First-principles data

Calculations on anatase TiO2 with 1 Al for Ti and 1 interstitial Li in 8 formula units (lowest arrangement found, stress-free, space group P222, the ideal anatase cell's axes a ≤ b, single domain at 0 K and fixed strain) with PBEsol (remark: the same calculation in r2SCAN+rVV10 missed its lab check) yield a permittivity between fields of ±1 MV/cm (along b) of 62.5, a polarization induced by 1 MV/cm (along b) of 5.45 μC/cm² and an energy density stored at 1 MV/cm (along b) of 2.69 J/cm³.